First-principles data

HSE06 run on ordered PbSe₀.₇₅Te₀.₂₅ (No. 160) finished: formation energy = -0.40 eV atom⁻¹
MACE-MPA-0 (machine-learned potential) run on MgCu₂SnSSe₃ (No. 8) finished: formation energy = -0.54 eV atom⁻¹